Ag$_{2}$CdSSe$_{3}$Si in Cm, monoclinic
functional: HSE12
theoretical lowest direct bandgap: 1.938 eV
Hill shear modulus: 17.39 GPa
Young's modulus (Voigt–Reuss–Hill average): 47.09 GPa
VRH Poisson's ratio: 0.354
longitudinal wave velocity of the polycrystalline aggregate: 3.845 km s⁻¹
speed of sound (shear waves, polycrystal): 1.828 km s⁻¹

F$_{2}$Se$_{2}$Sr$_{2}$Zn in P$\bar{4}$m2, tetragonal, cell parameters taken from Sr$_{2}$ZnTe$_{2}$F$_{2}$
functional: DFT (PBEsol)
theoretical lowest direct bandgap: 1.452 eV